Simulation summary

## CsPbInCl6 in P312, -1.6% strain applied along the [11-20] axis
r²SCAN+rVV10 results
volume: 35.8 Å³/atom

## RbCdSb in P6_3/mmc
DFT (PBEsol) results
lowest optical phonon at the zone centre (negative if imaginary): 32.84 cm⁻¹

## rock salt titanium mononitride in Fm-3m, +1% isotropic strain within the (001) plane
DFT (PBEsol) results
resistivity times mean free path, ρλ (in the basal plane): 6.075 10⁻¹⁶ Ω m²
resistivity times mean free path, ρλ (along c): 5.935 10⁻¹⁶ Ω m²
energy relative to the unstrained cell: 4.160 meV/atom
mean in-plane stress, positive in tension: 6.908 GPa

## spinel magnesium indium oxide
DFT (r2SCAN) results
lowest optical phonon at the zone centre (negative if imaginary): 86.52 cm⁻¹
mean lattice thermal conductivity at 300 K: 25.12 W/(m K)
mean lattice thermal conductivity at 300 K with a single isotope of each element: 25.22 W/(m K)

## VCuAl2 in P4/mmm
PET-MAD-S 1.6 (machine-learned potential) results
volume: 13.3 Å³/atom

## TiW2Pt in Ama2
DFT (r2SCAN) results
density of states within about 0.2 eV of the Fermi level: 0.871 states/eV per atom

## Ti3Zn2In in P4/mmm
hybrid DFT (HSE06) results
lowest optical phonon at the zone centre (negative if imaginary): 84.86 cm⁻¹

## BaSr2Hf3O9 in P4/mmm
DFT (r2SCAN) results
formation energy: -3.63 eV/atom

## BeCd2ZnTe4 in R3m, +1% isotropic strain within the (0001) plane
DFT (r2SCAN) results
calculated band gap: 1.49 eV

## Li3HfZr2Se6 in P-31m
rev-vdW-DF2 results
volume: 20.1 Å³/atom

## Cr2InB2 in Cmmm, +4.5% strain applied along the [010] axis
DFT (r2SCAN) results
lattice constant a: 2.902 Å
lattice constant b: 13.01 Å
lattice constant c: 2.907 Å
density: 7.277 g/cm³
mean distance to the nearest neighbour: 2.112 Å
shortest distance from In to its first shell of neighbours: 2.768 Å

## RhAl4 in R-3m
hybrid DFT (HSE06) results
calculated band gap: 0.00 eV

## Ca6HfS8 in Fm-3m
AM05 results
volume: 23.6 Å³/atom

## Rb4Na2PAs in P-6m2
DFT-LDA results
formation energy: -0.34 eV/atom

## Sr2Cr3As2O2 in I-4m2, under 4 GPa pressure
HISS results
volume: 16.2 Å³/atom

## PtNiS4 in P2/m
HSE06+D3(BJ) results
density of states within about 0.2 eV of the Fermi level: 0.176 states/eV per atom